{"compound": "Mg13ZnSe14", "space_group": "P3m1", "method": "r2SCAN+rVV10", "formation energy [eV/atom]": -1.40}
{"compound": "LiTiO2", "space_group": "Fd-3m", "method": "DFT-r2SCAN", "volume [Å³/atom]": 9.0}
{"compound": "Cr2Ti2O7", "space_group": "P-1", "method": "derived from displacements and Berry phases for the dielectric response (r2SCAN+U)", "lowest polar vibration [cm⁻¹]": 177}
{"compound": "delafossite CuAlO2", "space_group": "R-3m", "system": "temperature: 300", "measured": "thermal conductivity 3.5 W/(m K) (delafossite, 298 K, bulk material)", "method": "DFT-r2SCAN", "lattice thermal conductivity in its best direction at 300 K by the Boltzmann equation in r2SCAN [W/(m K)]": 76.51, "mean lattice thermal conductivity with one isotope of each element at 300 K by the Boltzmann equation in r2SCAN [W/(m K)]": 63.93, "share of the heat-carrying phonons' scattering that is by four-phonon collisions at 300 K by the Boltzmann equation in r2SCAN [%]": 8.5, "free path beyond which half of the heat is carried at 300 K by the Boltzmann equation in r2SCAN [nm]": 84.7, "lattice thermal conductivity along c at 300 K by the Boltzmann equation in r2SCAN [W/(m K)]": 76.51}
{"compound": "wurtzite MgTe", "system": "wavelength: 355, thickness: 2000, diameter: 50, bias: 3, gap: HSE06, bands: semilocal", "method": "a photodiode's simulation (drift-diffusion, with HSE06's gap and AMSET on r2SCAN's bands)", "quantum efficiency at 355 nm [%]": 99}
{"compound": "ZrSn2Se4", "space_group": "R-3m, no. 166", "method": "r2SCAN+rVV10", "density [g/cm³]": 5.52, "energy above competing phases [meV/atom]": 62, "cohesive energy [eV/atom]": 4.27, "states at Fermi level [per eV per atom]": 0.20}
{"compound": "half-Heusler LiInSi", "system": "temperature: 300", "method": "Boltzmann equation in r2SCAN+rVV10", "mean width of the phonons, as a share of their frequency, in r2SCAN with dispersion forces at 300 K [%]": 11.9}
{"compound": "BeSnSb2", "space_group": "I-42d", "method": "r2SCAN+rVV10", "bulk modulus [GPa]": 54}